Simulation summary

Within optB88-vdW//rev-vdW-DF2, the reaction CH2CH* → CH2* + CH* on Mo/N-terminated β-Mo2N(001) (remark: not checked against measurements) is found to have a reaction energy (each species adsorbed separately) of -0.47 eV. the gas-phase dissociative electron attachment e⁻ + SiF(SH) → SiF⁻ + SH was studied in r2SCAN-D4//ωB97X-D3(BJ) (remark: not checked against measurements), where its thermochemical threshold energy at 0 K equals 2.70 eV. CH2 adsorbed on the hydrogen-terminated Si0.5Ge0.5(100) surface with a (2×1) dimer reconstruction and a single H on each dimer atom (molecularly adsorbed at 0.82 per nm²) was studied in r2SCAN+rVV10 (remark: one random arrangement of the alloy; at best metastable, as a reacted form is lower in r2SCAN+rVV10; a bond of the surface opens), where its net Bader charge on the adsorbate equals -1.03 e, its vacuum level shift on adsorption equals -0.12 eV and its magnitude of the adsorbate's Hirshfeld spin moment equals 0.00 μB. A C atom (in C2H6N; bonded to 3 H and N) of reacted Sn(NMe2)4 (split into C6H18N3Sn (on Al and Ru) and C2H6N (on Al and Ru)) on bare RuAl(110) (coverage 1.00 per nm²) was studied in r2SCAN+rVV10 (remark: other products may be lower), where its shortest bond length C-H equals 1.09 Å, its longest bond length C-H equals 1.10 Å, its bond length C-N equals 1.47 Å and its height above the adsorbate-free surface's top heavy atom equals 2.8 Å. Within transition-state theory on rev-vdW-DF2//r2SCAN+rVV10, the reaction O-H* + AlMe2(OiPr) → O-AlMe(OiPr)* + CH4 (AlMe2(OiPr) = isopropoxodimethylaluminium) on model SiOCH: methylated a-SiO2, 2.8 Si-CH3 nm⁻², 1.4 OH nm⁻² (1.45 nm² supercell, gas pressure 10 Pa) (remark: this method missed its lab check on sticking probabilities; one patch of a glass that a learned potential made; the slab may have a lower form; with estimated vibrations) is found to have a log10 of the net rate per site in s⁻¹, ignoring competing reactions (150 °C) of 1.2, a log10 of the net rate per site in s⁻¹, ignoring competing reactions (250 °C) of 0.0, a log10 of the net rate per site in s⁻¹, ignoring competing reactions (350 °C) of -0.8 and a log10 of the net rate per site in s⁻¹, ignoring competing reactions (450 °C) of -1.3. Within B3LYP-D4/C-PCM with no outer waters, the aqueous species Ni(C6H5O)(H2O)5⁺ (octahedral, triplet, ligand bound by 1 phenolic O; ligand, in any protonation state: phenolate) is found to have a O-H bond length of the most positive H of 0.971 Å, a zero-point energy of 570.7 kJ/mol and a coordination number of Ni of 6. An O atom (bonded to 2 In and 1 Ga at 1.81 to 2.13 Å) in indium gallium oxide (amorphous, 2 In per 1 Ga) (defect-free quenched configuration #1) was studied in r2SCAN with semicore states (remark: such values missed their lab check; a learned potential made the glass), where its quadrupole coupling C_Q of ¹⁷O equals 5.97 MHz. HNEt2 adsorbed on bare anatase TiO2(101) (molecularly adsorbed at 0.86 per nm²) was studied in RPBE-D3//r2SCAN+rVV10, where its adsorption energy (negative if bound) equals -1.42 eV. Within scalar-relativistic ωB97M-V, an isolated neutral Sc–Lu atom pair (energies in the center-of-mass system, collision at zero impact parameter, lowest state found) (remark: not checked against measurements) is found to have a distance of closest approach (at 1000 eV) of 0.607 Å and a distance of closest approach (at 3000 eV) of 0.4343 Å. Within r2SCAN with semicore states, an O atom (bonded to 2 In and 1 Zn at 1.97 to 2.10 Å) in amorphous InGaZnO4 of low density (5.24 g/cm³) (defect-free, quenched sample 4) (remark: such values missed their lab check; a learned potential made the glass; the sign means little, as η is near 1) is found to have a quadrupole coupling C_Q of ¹⁷O of 4.77 MHz. The reaction MoF6 → MoF5* + F* at a full inhibitor layer of aniline (bound by aniline → C6H6N* + ½ H2; 2.0 per nm²) on pristine W(110) (1.48 nm² supercell, gas pressure 10 Pa) was studied in transition-state theory on optB88-vdW//r2SCAN+rVV10 (remark: not checked against measurements; an unconfirmed saddle; other bonds change too; with estimated vibrations), where its log10 of the reverse rate constant in s⁻¹ (400 °C) equals 5.6. Within rev-vdW-DF2//r2SCAN+rVV10, the reaction [C5H9O2]* + HfCl4 → Cl* + [C5H9O2]HfCl3* at a full inhibitor layer of pivalic acid (bound by tBuCOOH → C5H9O2* + ½ H2; 3.8 per nm²), less one molecule per cell, on pristine Ru(0001) (supercell area of 1.57 nm²) (remark: not checked against measurements; other bonds change too) is found to have a reaction energy (from the separated reactants to the adsorbed products) of -2.29 eV. the gas-phase reaction B(OiPr)3 + HF → BF(OiPr)2 + iPrOH was studied in transition-state theory on CCSD(T)//PBE0-D3(BJ) (remark: not checked against measurements; the barrier from the reactants' complex may be much higher), where its log10 of the rate per molecule in s⁻¹ under 100 Pa of the co-reactant (200 °C) equals -5.5, its log10 of the rate per molecule in s⁻¹ under 100 Pa of the co-reactant (300 °C) equals -4.1 and its log10 of the rate per molecule in s⁻¹ under 100 Pa of the co-reactant (400 °C) equals -3.0. As on S's site in free-standing monolayer 1T-ZrS2 was studied in dielectric-dependent range-separated hybrid r2SCAN (remark: a further charge may be stable), where its most stable charge with Fermi level in mid gap equals -1 e, its highest stable charge equals 2 e and its lowest stable charge equals -1 e. MoO2Cl2 adsorbed on a full inhibitor layer of benzenethiol (bound by PhSH → C6H5* + S* + ½ H2; 2.0 per nm²), less one molecule per cell, on bare Mo(110) (1.54 nm² cell) was studied in transition-state theory on rev-vdW-DF2//r2SCAN+rVV10 (remark: not checked against measurements; with estimated vibrations), where its Arrhenius activation energy of molecular desorption (400 °C) equals 4.61 eV, its log10 of the rate constant of molecular desorption in s⁻¹ (250 °C) equals -26.3, its log10 of the rate constant of molecular desorption in s⁻¹ (400 °C) equals -16.4 and its log10 of the rate constant of molecular desorption in s⁻¹ (550 °C) equals -10.1. Within r2SCAN+rVV10, a free-standing HfO2 slab (parent phase: tetragonal P42/nmc, orientation: (112), cation layers: 8) (clean (1×2) slab, indexed to a 3.6 Å × 3.6 Å × 5.2 Å cell) (remark: not checked against measurements; it may have no barrier to the lower form; only metastable) is found to have a mean bond length of O bound to 2 cations (at the surface) of 1.99 Å, a mean Bader charge of O bound to 2 cations (at the surface) of -1.25 e, a mean bond length of O bound to 3 cations (at the surface) of 2.13 Å and a mean Bader charge of O bound to 3 cations (at the surface) of -1.31 e. a short-circuited capacitor of tetragonal P4mm PbTiO3(001) with VN(001) electrodes (17 cation planes thick, ending in PbO, rock-salt VN strained to fit the film, abrupt single-domain model, planes counted from the interface that the polarization points away from) was studied in r2SCAN+rVV10 (remark: not checked against measurements; the electrode is strained by up to 5.3%), where its density of states at the Fermi level in cation plane 7 equals 0.0015 per eV per cation, its density of states at the Fermi level in cation plane 8 equals 0.13 per eV per cation, its density of states at the Fermi level in cation plane 9 equals 0.0013 per eV per cation, its density of states at the Fermi level in cation plane 10 equals 0.12 per eV per cation, its density of states at the Fermi level in cation plane 11 equals 0.0017 per eV per cation and its density of states at the Fermi level in cation plane 12 equals 0.16 per eV per cation. Within ωB97M-V//ωB97X-D3(BJ), SiHClI⁻ formation by gas-phase elimination of atomic F from SiHFClI⁻ (remark: not checked against measurements) is found to have a dissociation energy at 0 K of 4.58 eV. Within RPBE ΔSCF on r2SCAN+rVV10 geometries, a C atom (bonded to 3 H and N; one of 2 alike) of gaseous N,N-dimethylpropylamine (NMe2Pr) (free molecule) is found to have a core-level C 1s binding energy (from the vacuum level, calibrated to one measured line) of 291.07 eV and a core-level C 1s binding-energy shift (relative to C bonded to 4 H in gaseous CH4) of 0.23 eV. Within r2SCAN with semicore states, an O atom (bonded to 4 Zn at 1.93 to 2.04 Å) in indium zinc oxide (amorphous, 1 In per 3 Zn) (defect-free quenched configuration #4) (remark: such values missed their lab check; a learned potential made the glass; the sign means little, as η is near 1) is found to have a quadrupole coupling C_Q of ¹⁷O of 1.47 MHz. the gas-phase reaction Si(CH3)3(N(CH3)2) + Si(NH2)(OSiH3)3 → Si(CH3)3(NHSi(OSiH3)3) + HN(CH3)2 (second reactant: a molecular model of an amino group on oxide; surface modeled: silicon oxynitride) was studied in ωB97M-V//ωB97X-D3(BJ) (remark: not checked against measurements), where its reaction enthalpy at 298 K equals -21.0 kJ/mol, its Gibbs energy of reaction at 100 °C and 1 bar equals -10.5 kJ/mol, its Gibbs energy of reaction at 200 °C and 1 bar equals -7.2 kJ/mol, its Gibbs energy of reaction at 300 °C and 1 bar equals -3.8 kJ/mol and its Gibbs energy of reaction at 400 °C and 1 bar equals -0.2 kJ/mol. Within r²SCAN, a Zn atom (bonded to 5 O; 2.43 Å from the defect) at interstitial H (charge +1; as a hydroxyl; nearest metals Ga at 2.4 Å, Zn at 2.4 Å, Ga at 2.6 Å, Ga at 3.1 Å and Ga at 3.2 Å) in gallium zinc oxide (amorphous, 5 Ga per 1 Zn) (remark: such values missed their lab check; a learned potential made the glass) is found to have a quadrupole coupling C_Q of ⁶⁷Zn of 15.3 MHz and a field-gradient asymmetry η of 0.60. Fe on In's site in zinc-blende InP (space group F-43m) (charge -1, 4 unpaired electrons, no free-carrier scattering, 1e20 defects/cm³) was studied in r2SCAN + T-matrix and Boltzmann transport (remark: this method missed its lab check on dopants that give free carriers; leaves out scattering by the defect's spin or reorientation), where its lattice thermal conductivity at 300 K (with only the defect's mass change) equals 41.6 W/(m K). an individual molybdenum atom adsorbed on Ta(110) with 1/4 ML of molybdenum embedded in the first atomic layer was studied in RPBE (remark: not checked against measurements; the added element's arrangement is assumed), where its hopping diffusion barrier in the easiest direction equals 1.070 eV. the gas-phase dissociation SiMe3(StBu)⁻ (in loosely held pieces) → SiMe3 + StBu⁻ was studied in ωB97M-V//ωB97X-D3(BJ) (remark: not checked against measurements), where its dissociation energy at 0 K equals 1.93 eV. MoSi2 (space group I4/mmm) (C11b structure, in biaxial tension in (100), equal strains in the plane, free along its normal) was studied in RPBE, where its mean in-plane true stress (at 0.8% biaxial strain) equals 3.63 GPa, its mean in-plane true stress (at 2% biaxial strain) equals 8.59 GPa, its mean in-plane true stress (at 4% biaxial strain) equals 15.6 GPa, its mean in-plane true stress (at 6% biaxial strain) equals 20.9 GPa and its mean in-plane true stress (at 8% biaxial strain) equals 24.6 GPa. V2IrB2 (space group Pnnm) (r²SCAN meta-GGA geometry, axes labelled b, a, c from longest to shortest) was studied in HSE, where its mean Fermi velocity equals 4.21 ×10⁵ m/s. A Ga atom (bonded to 4 O at 1.83 to 1.93 Å) in amorphous In-Ga-Zn oxide (In:Ga:Zn = 2:3:1) (defect-free, quenched sample 2) was studied in LAK on r2SCAN geometries (remark: such values missed their lab check; a learned potential made the glass), where its quadrupole coupling C_Q of ⁷¹Ga equals -24.8 MHz. the gas-phase ion-pair formation e⁻ + AlH(NHMe) → AlH⁻ + NHMe⁺ (rearranged) + e⁻ was studied in B2GP-PLYP-D3(BJ)//ωB97X-D3(BJ) (remark: not checked against measurements), where its thermochemical threshold energy at 0 K equals 8.65 eV. Within scalar-relativistic ωB97M-V, an isolated neutral Pd–Tl atom pair (energies in the center-of-mass system, collision at zero impact parameter, lowest state found) (remark: not checked against measurements) is found to have a distance of closest approach (at 1000 eV) of 0.754 Å and a distance of closest approach (at 3000 eV) of 0.554 Å. The reaction HfCp(NMe2)3 → Hf(C5H5)(NMe2)2* + NMe2* (HfCp(NMe2)3 = (cyclopentadienyl)tris(dimethylamido)hafnium) at a full inhibitor layer of pyrrole (bound by pyrrole → C4H4N* + ½ H2; 4.0 per nm²), less one molecule per cell, on pristine Cu(111) (supercell area of 1.48 nm²) was studied in optB88-vdW//r2SCAN+rVV10 (remark: not checked against measurements; a surface atom is drawn up, over an unknown barrier; from a constrained structure, not a true saddle; the inhibitors move aside, over an unknown barrier), where its transition-state energy (relative to the separated reactants) equals 0.12 eV, its activation barrier (from the adsorbed state) equals 1.42 eV and its shift of the transition-state energy by the inhibitor (inhibited less uninhibited surface, each at its best site) equals 0.52 eV. Within r2SCAN+rVV10, one CH4 molecule in Si22C22O33H66 supercell representing low-k OSG (SiCOH) with one terminal methyl per Si (at the transition state in the bottleneck of one cell, centered 2.01 Å from the nearest atom of the unperturbed glass, shortest contact H···H 2.11 Å) (remark: the glass is a bond-switching model; what the saddle joins is unconfirmed; a lower path may be missing; the top is approximate, as no saddle converged) is found to have a Bader charge of the molecule of 0.00 e, a longest bond length in the molecule of 1.092 Å, a largest displacement of an atom of the glass of 2.16 Å, a strain energy of the glass of 0.18 eV and a strain energy that stays once the gas is removed of 0.09 eV.